{"formula": "first intermediate in the aqueous cleavage of the Ge-Ge bond of GeH2-Ge on an edge of a ten-atom cage cut from germanium and capped with H, as on a (100) face (a cluster model of germanium) by F⁻", "case": "3 further explicit waters, etchant at 1 mol/L, direct path with no adduct; at this point: with the bond broken and a new group on the center", "xc": "ωB97M-V/SMD//B3LYP-D4", "IAO atomic charge at the Ge centre [e]": 0.72, "q_IAO(leaving Ge) [e]": -0.36, "Wiberg bond order (WBO) of the new germanium–fluorine bond": 0.54}
{"formula": "second intermediate in the aqueous cleavage of the Ge-Ge bond of Ge(OGeH3)3-GeH3 (a cluster model of germanium under its native oxide) by HF", "case": "3 further explicit waters, etchant at 1 mol/L, associative path; at this point: with the bond broken and a new group on the center", "xc": "ωB97M-V/SMD//B3LYP-D4", "IAO atomic charge at the Ge centre [e]": 1.80, "q_IAO(leaving Ge) [e]": -0.38, "Wiberg bond order (WBO) of the new germanium–fluorine bond": 0.61}
{"formula": "third intermediate in the aqueous oxidation of the Ge-Si bond of Ge(SiH3)(OH)2-SiH3 (a cluster model of SiGe) by H2O2", "case": "no further explicit waters, etchant at 1 mol/L, multistep oxidation; at this point: with the bond broken and nothing in its place", "xc": "ωB97M-V/SMD//B3LYP-D4", "IAO atomic charge at the Ge centre [e]": 0.43, "q_IAO(leaving Si) [e]": 1.02}
{"formula": "second intermediate in the aqueous cleavage of the Ge-Ge bond of Ge(OGeH3)2(GeH3)-GeH3 (a cluster model of germanium under its native oxide) by HF", "case": "3 further explicit waters, etchant at 1 mol/L, associative path; at this point: with the bond broken and a new group on the center", "xc": "ωB97M-V/SMD//B3LYP-D4", "IAO atomic charge at the Ge centre [e]": 1.37, "q_IAO(leaving Ge) [e]": -0.33, "Wiberg bond order (WBO) of the new germanium–fluorine bond": 0.59}
{"formula": "the third transition state in the aqueous cleavage of the Ge-Ge bond of Ge(GeH3)(OH)2-GeH3 (a cluster model of germanium) by OH⁻", "case": "6 further explicit waters, etchant at 1 mol/L, associative path; at this point: H transfer", "xc": "ωB97M-V/SMD//B3LYP-D4", "IAO atomic charge at the Ge centre [e]": 1.31, "q_IAO(leaving Ge) [e]": -0.08}
{"formula": "intermediate in the aqueous cleavage of the Ge-H bond of GeH2(GeH3)-H (a cluster model of germanium) by OH⁻ with N(CH3)4⁺", "case": "3 further explicit waters, etchant at 1 mol/L, its parts already together, direct path with no adduct; at this point: with the bond broken and a new group on the center", "xc": "ωB97M-V/SMD//B3LYP-D4", "IAO atomic charge at the Ge centre [e]": 0.68, "q_IAO(leaving H) [e]": -0.60, "Wiberg bond order (WBO) of the new germanium–oxygen bond": 0.75}